Calculated properties

- gaseous SiF3(SMe), name: trifluoro(methanethiolato)silane: G0W0@ωB97X-D3(BJ)//ωB97X-D3(BJ) (remark: not checked against measurements) electron binding energy of occupied level 11, numbered downward from the highest with degenerate levels taken together 21.8 eV, electron binding energy of occupied level 12, numbered downward from the highest with degenerate levels taken together 25.0 eV, electron binding energy of occupied level 13, numbered downward from the highest with degenerate levels taken together 37.8 eV, electron binding energy of occupied level 14, numbered downward from the highest with degenerate levels taken together 38.6 eV